DFT results

hybrid DFT (HSE06) gives Zn3Mg3S5Se in P3m1 a calculated band gap of 3.04 eV. DFT (PBEsol) gives ZnCd3Te4 in R3m a K0 of 43 GPa. hybrid DFT (HSE06) predicts that RhTiZr2 in P4/mmm has a formation enthalpy of -0.46 eV per atom. SevenNet-0 (machine-learned potential) predicts that barium aluminum tantalate in P4/mmm has a polycrystalline shear modulus in the Voigt-Reuss-Hill approximation of 96.47 GPa, a Hill Young's modulus EH of 238.0 GPa, a Poisson's ratio from the Hill-averaged bulk and shear moduli of 0.234, an isotropic aggregate VP of 6.182 km/s, a S-wave velocity of the polycrystalline material of 3.644 km/s and a Debye temperature ΘD from the average sound velocity of 508.4 K. hybrid DFT (HSE06) predicts that AlNbO4 in Cmmm (+3% uniaxial strain along [100]) has a calculated minimum direct energy gap of 2.928 eV, an E(ε) − E(0) of 16.06 meV atom⁻¹ and a uniaxial stress (tension positive) of 16.96 GPa. DFT (PBEsol) predicts that Cd2SrTeO6 in R-3 has a static relative permittivity of 17.1. AM05 predicts that GaRhSr in P4/nmm (+1.5% equibiaxial strain in (001), other strain components zero) has an average DOS within approximately ±0.2 eV of the Fermi level of 0.293 states/eV per atom, an E(ε) − E(0) of 4.402 meV atom⁻¹ and an average in-plane stress (σxx + σyy)/2 (tensile > 0) of 2.128 GPa. DFT (r2SCAN) gives lithium orthotantalate in C2/m (+1% biaxial strain parallel to (001)) a softest optical mode frequency at q = 0 (negative if unstable) of 84.71 1/cm, a mean electronic dielectric constant ε∞ of 3.698 and a long-wavelength refractive index n∞ averaged over polarisation directions of 1.923. rVV10+SOC predicts that AuMoSe4 in P2/m has an average DOS within approximately ±0.4 eV of the Fermi level of 0.511 states/eV per atom. MS-B86bl predicts that Cd2HgSSe2 in P3m1 has a V/N of 28.5 Å³/atom. mTASK gives La4Se3SCl4 in Pm (-1.2% biaxial strain parallel to (001)) a calculated minimum direct energy gap of 2.733 eV. r²SCAN+rVV10 predicts that CdVBr4 in C2/m has a net spin moment of 0.50 μB per atom. LDA+U predicts that GeHfO4 in Cmmm has a hole effective mass (harmonic mean over directions) of 1.647 m_e. optB88-vdW gives InAg2NaCl6 in R3 (remark: doubtful) a hole effective mass (harmonic mean over directions) of 2.603 m_e. DFT (r2SCAN) gives platinum a ρ(300 K) of 10.1 μΩ·cm. In experiments on Pt (Fm-3m), the resistivity is 9.83 μΩ cm (fcc, 293 K). DFT (PBEsol) gives Al8Au3Ni in Pm-3m a softest optical mode frequency at q = 0 (negative if unstable) of 93.82 1/cm.